First-principles data

- cesium sodium plutonium fluoride (Cs$_{2}$NaPuF$_{6}$) (space group Fm$\bar{3}$m, No. 225): r2SCAN+U mean Bader basin volume V$_{Bader}$ of Cs 33.9 Å3, mean Bader basin volume V$_{Bader}$ of Na 8.1 Å3, mean Bader basin volume V$_{Bader}$ of Pu 18.2 Å3, mean Bader basin volume V$_{Bader}$ of F 16.6 Å3
- Mg2Co3O8 (space group P-1): r2SCAN+U mean Bader basin volume V$_{Bader}$ of Mg 5.0 Å3, mean Bader basin volume V$_{Bader}$ of Co 6.5 Å3, mean Bader basin volume V$_{Bader}$ of O 12.0 Å3
- rhodium bismuth arsenide (Rh$_{3}$Bi$_{2}$As) (space group Cmc2$_{1}$, No. 36): r2SCAN meta-GGA mean Bader basin volume V$_{Bader}$ of Rh 17.6 Å3, mean Bader basin volume V$_{Bader}$ of Bi 22.9 Å3, mean Bader basin volume V$_{Bader}$ of As 16.0 Å3
- O$_{6}$SbScSr$_{2}$ (space group I4/m, No. 87): r2SCAN meta-GGA mean Bader basin volume V$_{Bader}$ of Sr 16.2 Å3, mean Bader basin volume V$_{Bader}$ of Sc 8.1 Å3, mean Bader basin volume V$_{Bader}$ of Sb 8.5 Å3, mean Bader basin volume V$_{Bader}$ of O 13.5 Å3
- cesium silver hafnium bromide (CsAgHfBr$_{6}$) (space group P$\bar{3}$1c, No. 163): r2SCAN+rVV10 mean Bader basin volume V$_{Bader}$ of Cs 39.6 Å3, mean Bader basin volume V$_{Bader}$ of Ag 20.1 Å3, mean Bader basin volume V$_{Bader}$ of Hf 12.5 Å3, mean Bader basin volume V$_{Bader}$ of Br 38.9 Å3
- CaLaPd2 (space group Fm-3m): r2SCAN meta-GGA mean Bader basin volume V$_{Bader}$ of Ca 13.8 Å3, mean Bader basin volume V$_{Bader}$ of La 22.1 Å3, mean Bader basin volume V$_{Bader}$ of Pd 28.5 Å3
- Rb5Pb3Br12 (space group P-62m): r2SCAN+rVV10 mean Bader basin volume V$_{Bader}$ of Rb 27.8 Å3, mean Bader basin volume V$_{Bader}$ of Pb 24.7 Å3, mean Bader basin volume V$_{Bader}$ of Br 41.5 Å3
- intermetallic Zr$_{3}$NbZn$_{2}$ (space group P4/mmm, No. 123): r2SCAN meta-GGA mean Bader basin volume V$_{Bader}$ of Zr 17.2 Å3, mean Bader basin volume V$_{Bader}$ of Nb 22.5 Å3, mean Bader basin volume V$_{Bader}$ of Zn 20.3 Å3
- Rb3CaHg2Cl9 (space group P-3m1): r2SCAN+rVV10 mean Bader basin volume V$_{Bader}$ of Rb 31.0 Å3, mean Bader basin volume V$_{Bader}$ of Ca 12.4 Å3, mean Bader basin volume V$_{Bader}$ of Hg 18.7 Å3, mean Bader basin volume V$_{Bader}$ of Cl 33.0 Å3
- calcium copper phosphide (CaCu$_{4}$P$_{2}$) (space group P4$_{2}$/mnm, No. 136): r2SCAN meta-GGA mean Bader basin volume V$_{Bader}$ of Ca 12.2 Å3, mean Bader basin volume V$_{Bader}$ of Cu 12.3 Å3, mean Bader basin volume V$_{Bader}$ of P 19.0 Å3
- hafnium titanium oxide (HfTiO$_{4}$) (space group I$\bar{4}$m2, No. 119): r2SCAN meta-GGA mean Bader basin volume V$_{Bader}$ of Hf 10.2 Å3, mean Bader basin volume V$_{Bader}$ of Ti 7.0 Å3, mean Bader basin volume V$_{Bader}$ of O 14.8 Å3
- intermetallic Ca$_{2}$Pd$_{5}$Bi$_{3}$ (space group Cmc2$_{1}$, No. 36): r2SCAN meta-GGA mean Bader basin volume V$_{Bader}$ of Ca 14.0 Å3, mean Bader basin volume V$_{Bader}$ of Pd 21.3 Å3, mean Bader basin volume V$_{Bader}$ of Bi 27.2 Å3
- Y3Ir2PdAl3 (space group P-62m): r2SCAN meta-GGA mean Bader basin volume V$_{Bader}$ of Y 14.6 Å3, mean Bader basin volume V$_{Bader}$ of Ir 32.2 Å3, mean Bader basin volume V$_{Bader}$ of Pd 30.7 Å3, mean Bader basin volume V$_{Bader}$ of Al 11.4 Å3
- BaEr2ZnO5 (space group Pnma): r2SCAN meta-GGA mean Bader basin volume V$_{Bader}$ of Ba 22.4 Å3, mean Bader basin volume V$_{Bader}$ of Er 12.3 Å3, mean Bader basin volume V$_{Bader}$ of Zn 9.3 Å3, mean Bader basin volume V$_{Bader}$ of O 13.0 Å3
- Sc2RuAu (space group P4/mmm): r2SCAN meta-GGA mean Bader basin volume V$_{Bader}$ of Sc 10.4 Å3, mean Bader basin volume V$_{Bader}$ of Ru 24.4 Å3, mean Bader basin volume V$_{Bader}$ of Au 25.6 Å3
- strontium rhodium platinum germanide (SrRhPtGe$_{2}$) (space group P4/nmm, No. 129): r2SCAN meta-GGA mean Bader basin volume V$_{Bader}$ of Sr 17.4 Å3, mean Bader basin volume V$_{Bader}$ of Rh 20.4 Å3, mean Bader basin volume V$_{Bader}$ of Pt 24.8 Å3, mean Bader basin volume V$_{Bader}$ of Ge 16.6 Å3